| crystal | symmetry | method | remark | E$_f$ [eV per atom] | lab value |
|---|---|---|---|---|---|
| trigonal ordered Ta$_{0.375}$Nb$_{0.625}$N | P3m1 | LDA | doubtful: it includes the strain energy of another functional's geometry | -1.56 | - |
| orthorhombic Ti$_2$TaSi$_6$ | C222 | optB86b-vdW | doubtful: it includes the strain energy of another functional's geometry | -0.54 | - |
| tetragonal LaYAg$_2$ | P4/mmm | SCAN+rVV10 | doubtful: it includes the strain energy of another functional's geometry | -0.36 | - |
| orthorhombic Fe$_2$Sn$_3$Pb | Fmm2 | r²SCAN | - | 0.19 | - |
| monoclinic WSb$_2$S | C2/m | LDA | doubtful: it includes the strain energy of another functional's geometry | -0.33 | - |
| monoclinic ordered AgAl$_{0.25}$In$_{0.25}$Ga$_{0.5}$S$_2$ | C2/m | PET-OMAD-S (machine-learned potential) | - | -0.47 | - |
| monoclinic Mg$_{13}$Mn | C2/m | r²SCAN | not the ground state | 0.03 | - |
| Au8Zn2Sn | C2/m | optB88-vdW | doubtful: it includes the strain energy of another functional's geometry | -0.05 | - |
| Zn2TiO4 | P4322 | HSE06 | - | -2.25 | formation enthalpy = -1649.8 kJ/mol, or -2.4427 eV/atom (tetragonal, 298 K) |
| rhombohedral Li$_2$TlAsI$_6$ | R-3 | MS0 | doubtful: it includes the strain energy of another functional's geometry | -0.81 | - |
| AuAg2Sn | I-4m2 | HSE06 | doubtful: it includes the strain energy of another functional's geometry | -0.05 | - |
| trigonal CsGaBiH | P3m1 | HSE06 | doubtful: it includes the strain energy of another functional's geometry | -0.31 | - |